Simulation summary

## chrome carbide in Pnma, #62
r2SCAN meta-GGA results
formation energy: 0.00 eV atom⁻¹
measured: formation enthalpy = -87.8 kJ/mol (orthorhombic, 298 K)

## half-Heusler AlLiSi
r2SCAN meta-GGA results
specific heat at constant volume at 298 K: 1.01 J g⁻¹ K⁻¹

## Ta$_2$Ba$_3$O$_7$ in I4/mmm, #139
r2SCAN meta-GGA results
rms thermal displacement of Ba atoms parallel to c at 298 K: 0.074 Å
Ba RMS displacement ⊥ c at 298 K: 0.081 Å
rms thermal displacement of Ta atoms parallel to c at 298 K: 0.056 Å
Ta RMS displacement ⊥ c at 298 K: 0.052 Å
rms thermal displacement of O atoms parallel to c at 298 K: 0.077 Å
O RMS displacement ⊥ c at 298 K: 0.082 Å

## rock-salt YAs in Fm-3m, holes
r2SCAN + SOC results
remark: The undoped crystal's own electrons and holes change the coefficient by 10 μV/K or more up to 10²⁰ per cm³ at 300 K, up to 10²⁰ at 600 K and up to 10²¹ at 900 K, and the second set's often at heavier doping and lower temperature too. Those values, of which some even have their sign reversed, hang on the overlap, and on giving electrons and holes the same relaxation time. r2SCAN can close a real gap. HSE06 gives these bands no gap
Seebeck coefficient S at T = 300 K and doping concentration 1e+18 cm⁻³: -10 uV/K
Seebeck coefficient S at T = 300 K and doping concentration 1e+19 cm⁻³: -10 uV/K
Seebeck coefficient S at T = 300 K and doping concentration 1e+20 cm⁻³: -8 uV/K
Seebeck coefficient S at T = 300 K and doping concentration 1e+21 cm⁻³: 18 uV/K

## ZnCu$_2$SiSeS$_3$ in Cm, #8, T = 300 K
r2SCAN meta-GGA results
intragrain lattice thermal conductivity along a for a grain size of 100 nm: 2.9 W/m-K
b-axis lattice thermal conductivity of a single 100 nm grain: 2.7 W/m-K
lattice thermal conductivity along the c axis within a single 100 nm grain: 2.5 W/m-K

## KAlF4 in P21/m, holes
HSE06 + SOC results
remark: The holes are so heavy that they may hop rather than move in bands, which the calculation assumes
peak thermoelectric power factor per relaxation time at 300 K: 16 ×10¹⁰ W/(m K² s)
peak thermoelectric power factor per relaxation time at 600 K: 17 ×10¹⁰ W/(m K² s)
peak thermoelectric power factor per relaxation time at 900 K: 17 ×10¹⁰ W/(m K² s)

## PbSb2O6-type manganese antimonate
r2SCAN+U results
Mn-projected mean phonon frequency: 159 cm-1
Sb-projected mean phonon frequency: 239 cm-1
O-projected mean phonon frequency: 473 cm-1

## Rh$_3$LaSi$_2$ in Imma, #74
r2SCAN meta-GGA results
temperature coefficient of resistivity at 300 K: 0.38 % per K
ρ(77 K): 2.9 μΩ-cm
8 nm wire resistivity at 300 K along the best of three axes: 32 μΩ-cm
electronic mean free path λ at T = 300 K weighted by contribution to the current: 24 nm
Drude lifetime τ$_D$ at T = 300 K: 37 fs
κ$_{el}$ at 300 K from the Wiedemann–Franz relation: 39 W/m-K

## defect chalcopyrite mercury gallium telluride, holes
r2SCAN + SOC results
remark: The undoped crystal's own electrons and holes change the coefficient by 10 μV/K or more up to 10¹⁸ per cm³ at 900 K, and the second set's often at heavier doping and lower temperature too. Those values hang on the gap, and on giving electrons and holes the same relaxation time. r2SCAN usually makes a gap too narrow. HSE06 gives these bands a gap of 1.25 eV
Seebeck coefficient S at T = 600 K and doping concentration 1e+18 cm⁻³: 515 uV/K
Seebeck coefficient S at T = 600 K and doping concentration 1e+19 cm⁻³: 327 uV/K
Seebeck coefficient S at T = 600 K and doping concentration 1e+20 cm⁻³: 181 uV/K
Seebeck coefficient S at T = 600 K and doping concentration 1e+21 cm⁻³: 73 uV/K

## cadmium orthosilicate in Fddd, #70
r2SCAN meta-GGA results
phonon contribution to the Helmholtz free energy (T = 50 K): 70 meV/atom
phonon contribution to the Helmholtz free energy (T = 100 K): 68 meV/atom
phonon contribution to the Helmholtz free energy (T = 200 K): 57 meV/atom
phonon contribution to the Helmholtz free energy (T = 298 K): 39 meV/atom
phonon contribution to the Helmholtz free energy (T = 600 K): -53 meV/atom
phonon contribution to the Helmholtz free energy (T = 1000 K): -230 meV/atom

## CaBaSi in Pnma, #62
r2SCAN meta-GGA results
strongest IR peak position: 198 cm-1
intensity of the strongest IR band: 582 km/mol
IR intensity summed over all modes: 2228 km/mol
highest infrared-active longitudinal optical mode frequency: 254 cm-1

## SrP in P$\bar{6}$2m, #189
r2SCAN+rVV10 and r2SCAN results
maximum longitudinal piezoelectric stress coefficient: 0.10 C/m²
max. longitudinal piezo coefficient d: 1.9 pC/N
largest shear piezoelectric strain coefficient: 3.8 pC/N
absolute value of the hydrostatic piezoelectric modulus d$_h$: 0.0 pC/N
highest longitudinal piezoelectric coefficient g: 22.4 mV m/N
max. thickness-mode k²: 0.1 %

## Nb$_2$ZrBa$_3$O$_9$ in P$\bar{3}$m1, #164
r2SCAN meta-GGA results
per-axis rms displacement of Ba atoms from equilibrium at 0 K: 0.036 Å
per-axis rms displacement of Zr atoms from equilibrium at 0 K: 0.031 Å
per-axis rms displacement of Nb atoms from equilibrium at 0 K: 0.030 Å
per-axis rms displacement of O atoms from equilibrium at 0 K: 0.058 Å

## ScYO$_2$Te in P2$_1$/m, #11, T = 600 K
r2SCAN meta-GGA results
phononic part of the thermal conductivity for heat flow along the crystallographic a axis: 2.2 W/m-K
b-direction phonon thermal conductivity k$_{ph}$: 4.3 W/m-K
κ$_{ph}$ ∥ c: 3.1 W/m-K

## ScAuCaSe$_3$ in P2$_1$/m, #11
HSE06 + SOC results
σ$_3$/τ (undoped, 300 K): 0.0083 ×10¹⁸ per Ω m s
σ$_3$/τ (undoped, 600 K): 0.095 ×10¹⁸ per Ω m s
σ$_3$/τ (undoped, 900 K): 0.24 ×10¹⁸ per Ω m s

## MgSr$_2$TeO$_6$ in C2/m, #12, holes
HSE06 + SOC results
Seebeck coefficient S at T = 900 K and doping concentration 1e+18 cm⁻³: 832 uV/K
Seebeck coefficient S at T = 900 K and doping concentration 1e+19 cm⁻³: 634 uV/K
Seebeck coefficient S at T = 900 K and doping concentration 1e+20 cm⁻³: 436 uV/K
Seebeck coefficient S at T = 900 K and doping concentration 1e+21 cm⁻³: 240 uV/K

## InYTeO$_6$ in P$\bar{3}$1c, #163
r2SCAN meta-GGA results
static relative permittivity: 12.2

## BeHg$_3$S$_4$ in I$\bar{4}$2m, #121
r2SCAN meta-GGA results
formation energy: -0.44 eV atom⁻¹

## MnBaSbF in P4/nmm, #129
PBEsol+U results
strongest IR peak position: 193 cm-1
intensity of the strongest IR band: 336 km/mol
IR intensity summed over all modes: 1064 km/mol
highest infrared-active longitudinal optical mode frequency: 310 cm-1

## OsPr$_2$NaO$_6$ in P2$_1$/c, #14
r2SCAN meta-GGA results
Na rms displacement from equilibrium along a, ⟨u_a²⟩^(1/2), at 298 K: 0.088 Å
u$_{rms}$(Na) along b at 298 K: 0.086 Å
rms thermal displacement of Na atoms parallel to c at 298 K: 0.082 Å
Pr rms displacement from equilibrium along a, ⟨u_a²⟩^(1/2), at 298 K: 0.078 Å
u$_{rms}$(Pr) along b at 298 K: 0.070 Å
rms thermal displacement of Pr atoms parallel to c at 298 K: 0.076 Å

## SnTiO$_3$ in P2$_1$/m, #11, holes
HSE06 + SOC results
Seebeck coefficient S at T = 900 K and doping concentration 1e+18 cm⁻³: 710 uV/K
Seebeck coefficient S at T = 900 K and doping concentration 1e+19 cm⁻³: 512 uV/K
Seebeck coefficient S at T = 900 K and doping concentration 1e+20 cm⁻³: 316 uV/K
Seebeck coefficient S at T = 900 K and doping concentration 1e+21 cm⁻³: 136 uV/K

## Zr3Ni3Sb4 in I-43d
HSE06 hybrid DFT results
ion-clamped dielectric constant: 28.0
real part of the refractive index: 5.29
double refraction: 0.000
sub-bandgap reflectance: 0.465
electronic polarizability volume: 40.4 Å³ per formula unit

## ZnSrB$_2$O$_5$ in C2, #5
r2SCAN meta-GGA results
square of the largest thickness-shear coupling factor k: 9.8 %
maximum clamped-film piezoelectric constant e$_{31}$,f: 0.71 C/m²
maximum piezoelectric energy-harvesting figure of merit (FOM): 7.7 GPa

## AuNi$_3$YB in P6/mmm, #191
r2SCAN meta-GGA results
upper limit of the phonon spectrum: 638 cm-1
average phonon frequency: 228 cm-1
T$_D$ derived from the average phonon frequency: 438 K
largest gap in the vibrational density of states (VDOS): 190 cm-1
zero-point energy: 42.5 meV/atom
specific heat at constant volume at 298 K: 0.279 J g⁻¹ K⁻¹

## ZnBa$_2$S$_3$ in Pnma, #62, T = 300 K
r2SCAN+rVV10 results
50% quantile of the κ$_L$-weighted phonon frequency distribution: 38 cm-1
90% quantile of the κ$_L$-weighted phonon frequency distribution: 91 cm-1

## γ-palladium dichloride
r2SCAN+rVV10 results
formation energy: -0.71 eV atom⁻¹
measured: PdCl2 (orthorhombic, Pnnm): formation enthalpy = -41.39 kcal/mol (298 K)

## FeB4O7 in P21/m
r2SCAN+U results
per-axis rms displacement of Fe atoms from equilibrium at 0 K: 0.041 Å
per-axis rms displacement of B atoms from equilibrium at 0 K: 0.048 Å
per-axis rms displacement of O atoms from equilibrium at 0 K: 0.048 Å

## zinc cyanamide in I$\bar{4}$2d, #122, electrons
HSE06 + SOC results
Seebeck coefficient S at T = 900 K and doping concentration 1e+18 cm⁻³: -606 uV/K
Seebeck coefficient S at T = 900 K and doping concentration 1e+19 cm⁻³: -408 uV/K
Seebeck coefficient S at T = 900 K and doping concentration 1e+20 cm⁻³: -218 uV/K
Seebeck coefficient S at T = 900 K and doping concentration 1e+21 cm⁻³: -80 uV/K

## Pr2Ru2O7 in Fd-3m
r2SCAN meta-GGA results
remark: without LO-TO splitting
top zone-centre optical mode: 624 cm-1

## Ba2U2O7 in Imma
r2SCAN+U results
phonon contribution to the Helmholtz free energy (T = 50 K): 48 meV/atom
phonon contribution to the Helmholtz free energy (T = 100 K): 45 meV/atom
phonon contribution to the Helmholtz free energy (T = 200 K): 30 meV/atom
phonon contribution to the Helmholtz free energy (T = 298 K): 7 meV/atom
phonon contribution to the Helmholtz free energy (T = 600 K): -106 meV/atom
phonon contribution to the Helmholtz free energy (T = 1000 K): -312 meV/atom

## KSrBe$_2$B$_2$O$_6$F in P6$_3$/m, #176
r2SCAN meta-GGA results
per-axis rms displacement of K atoms from equilibrium at 298 K: 0.110 Å
per-axis rms displacement of Sr atoms from equilibrium at 298 K: 0.094 Å
per-axis rms displacement of Be atoms from equilibrium at 298 K: 0.083 Å
per-axis rms displacement of B atoms from equilibrium at 298 K: 0.078 Å
per-axis rms displacement of O atoms from equilibrium at 298 K: 0.099 Å
per-axis rms displacement of F atoms from equilibrium at 298 K: 0.121 Å

## V$_2$Sr$_3$O$_6$ in P$\bar{1}$, #2
r2SCAN+U and PBEsol+U results
static relative permittivity: 17.0